- cubic ordered Al0.25In0.75N (P-43m, #215): RPA@r2SCAN AlN–InN mixing energy (F-43m endmembers as reference) 35.23 meV atom⁻¹